formula & symmetry & case & method & result & lab value \\
\hline
HfWTe₄ & - & freestanding sheet, biaxial strain ε_∥ = +1.5% & PBE & average nearest-neighbor distance 2.801 Å; thickness between the outermost atoms 3.809 Å; minimum first-shell coordination distance d_min of W 2.783 Å; d_max from W to its first coordination shell 2.795 Å & - \\
Ge2HfSiN4O2 & P1 & -1% uniaxial strain along [010] & PBE & volume per atom 15.1 Å^3/atom & - \\
TaLu₃O₇ & Cmmm, no. 65 & - & MACE-MPA-0+D3(BJ) (machine-learned potential) & volume per atom 12.8 Å^3/atom & - \\
In₆N₅P & P3m1, no. 156 & ε_biax = +1.6% in the (0001) plane & PET-OMAD-S (machine-learned potential) & E(ε) − E(0) 5.261 meV/atom; average in-plane normal stress (+ tensile, − compressive) 3.044 GPa & - \\
Bi₈Te₉ & R3̄m, no. 166 & ε_biax = -1% in the (0001) plane & vdW-DF-C09 & calculated band gap 0.00 eV & - \\
quartz-type gallium phosphate & - & uniaxial strain ∥ [112̄0]: -1.5%, transverse dimensions constant & PBE & average nearest-neighbor distance 1.595 Å; minimum first-shell coordination distance d_min of O 1.546 Å; d_max from O to its first coordination shell 1.547 Å & - \\
Bi4Te3Se3 & - & sheet, +1.5% biaxial strain in its plane & PBE & ionization potential 5.70 eV & - \\
ordered Mg₀.₅Cd₀.₅SnO₃ & R3, no. 146 & ε_biax = +1% in the (0001) plane & PW91 & calculated direct gap E_g,dir 1.620 eV & - \\
WHfN & Cm, no. 8 & - & r²SCAN & calculated band gap 0.00 eV & - \\
WNbS₂Se₂ & - & freestanding sheet & rSCAN & DOS within ~0.2 eV of E_F 0.561 states/eV per atom & - \\
Al₂InSb₃ & P3m1, no. 156 & - & WC & calculated direct gap E_g,dir 0.657 eV & - \\
c-boron nitride & - & - & PBE0 & calculated band gap 6.60 eV & band gap 6.0 eV (cubic) \\